First-principles data

* ZnSO₄ [Pnma], -2% biaxial strain in the (100) plane: PBE longest Zn bond length in the first coordination shell 2.287 angstrom, out-of-plane strain normal to (100) 1.354 %
* orthorhombic ZnSiN2 [Pna21], at 20 GPa: r2SCAN longest Zn bond length in the first coordination shell 1.994 angstrom, volume change -7.566 %
* ZnHg₃MgTe₅ [Imm2]: PBEsol longest Zn bond length in the first coordination shell 2.667 angstrom
* orthorhombic ZnGeN2 [Pna21], -1.5% biaxial strain in the (001) plane: PBEsol longest Zn bond length in the first coordination shell 2.019 angstrom, out-of-plane strain normal to (001) 0.790 %
* Zn₂CdMgO₄ [Pm], +0.8% biaxial strain in the (001) plane: PBE longest Zn bond length in the first coordination shell 2.044 angstrom, out-of-plane strain normal to (001) -0.875 %
* ZnCdSeS [Pmm2]: PBE longest Zn bond length in the first coordination shell 2.487 angstrom
* SnZnO₃ [C2/m], +1.5% uniaxial strain along [001]: LDA longest Zn bond length in the first coordination shell 1.987 angstrom, strain averaged over the two transverse directions -0.458 %
* Ta₂ZnO₆ [C2/m], at 20 GPa: PBEsol longest Zn bond length in the first coordination shell 1.840 angstrom, volume change -12.78 %
* MgCd2Zn3O6 [C222]: PBE longest Zn bond length in the first coordination shell 2.030 angstrom
* BeZn3Te4 [Cm], +3% uniaxial strain along [001]: PBE longest Zn bond length in the first coordination shell 2.712 angstrom, strain averaged over the two transverse directions -0.722 %
* Zn4SSe2Te [Pmm2], -2% uniaxial strain along [100]: PBEsol longest Zn bond length in the first coordination shell 2.570 angstrom, strain averaged over the two transverse directions 0.584 %
* ZnSn₂CdO₄ [Imm2]: r2SCAN+D3(BJ) longest Zn bond length in the first coordination shell 2.019 angstrom
* Ca4Mg7Zn [Amm2], +1% biaxial strain in the (001) plane: PBEsol longest Zn bond length in the first coordination shell 3.592 angstrom, out-of-plane strain normal to (001) -0.633 %
* Zn₃CdSe₂Te₂ [Pm], at 1.5 GPa: r2SCAN longest Zn bond length in the first coordination shell 2.633 angstrom, volume change -2.628 %
* ZnCd₅SSe₅ [Cm], +2.4% uniaxial strain along [010]: r2SCAN longest Zn bond length in the first coordination shell 2.537 angstrom, strain averaged over the two transverse directions -0.851 %
* ZnCd₂Te₃ [Imm2], +1.5% uniaxial strain along [001]: PBEsol longest Zn bond length in the first coordination shell 2.661 angstrom, strain averaged over the two transverse directions -0.582 %
* Zn₂CdO₃ [Imm2], +1% biaxial strain in the (001) plane: PBEsol longest Zn bond length in the first coordination shell 1.987 angstrom, out-of-plane strain normal to (001) -1.643 %
* Ga₂Zn₂Au [Ccc2]: PBE longest Zn bond length in the first coordination shell 3.067 angstrom
* Zn₂SiGeN₄ [Pc], +2% biaxial strain in the (001) plane: PBEsol longest Zn bond length in the first coordination shell 2.071 angstrom, out-of-plane strain normal to (001) -1.298 %
* ZnMg₅O₆ [C2/m], -1.2% uniaxial strain along [100]: PBEsol longest Zn bond length in the first coordination shell 2.143 angstrom, strain averaged over the two transverse directions 0.316 %
* Zn2Te3O8 [C2/c], +2% biaxial strain in the (001) plane: PBEsol longest Zn bond length in the first coordination shell 2.213 angstrom, out-of-plane strain normal to (001) -1.394 %
* Be3ZnO4 [Amm2]: PBE longest Zn bond length in the first coordination shell 1.968 angstrom
* Zn₂MgO₃ [Cm], +2.4% biaxial strain in the (100) plane: r2SCAN longest Zn bond length in the first coordination shell 2.009 angstrom, out-of-plane strain normal to (100) -2.647 %
* ZnCd₂S₃ [Imm2], at 1.5 GPa: PBE longest Zn bond length in the first coordination shell 2.377 angstrom, volume change -2.409 %
* ZnTi₃ [Pmm2], -1.5% biaxial strain in the (001) plane: PBEsol longest Zn bond length in the first coordination shell 2.889 angstrom, out-of-plane strain normal to (001) 1.399 %
* W₂ZnMgO₈ [P2], at 4 GPa: PBE longest Zn bond length in the first coordination shell 2.207 angstrom, volume change -2.745 %
* Mg2Zn3O5 [Cm], +0.5% uniaxial strain along [100]: LDA longest Zn bond length in the first coordination shell 1.962 angstrom, strain averaged over the two transverse directions -0.152 %
* Zn₂SSe [Pmn2₁], -0.8% biaxial strain in the (010) plane: r2SCAN longest Zn bond length in the first coordination shell 2.450 angstrom, out-of-plane strain normal to (010) 0.653 %
* ZnGeO2 [C2/m], at 3 GPa: rev-vdW-DF2 longest Zn bond length in the first coordination shell 2.229 angstrom, volume change -3.583 %
* MgCd2ZnTe4 [Cm], -1% uniaxial strain along [001]: PBE longest Zn bond length in the first coordination shell 2.734 angstrom, strain averaged over the two transverse directions 0.321 %
* Zn₃CdS₂Se₂ [Cmm2], +2.4% biaxial strain in the (100) plane: PBE longest Zn bond length in the first coordination shell 2.514 angstrom, out-of-plane strain normal to (100) -1.729 %
* ZnCu₇ [P2/m], -1% uniaxial strain along [100]: PBEsol longest Zn bond length in the first coordination shell 2.566 angstrom, strain averaged over the two transverse directions 0.350 %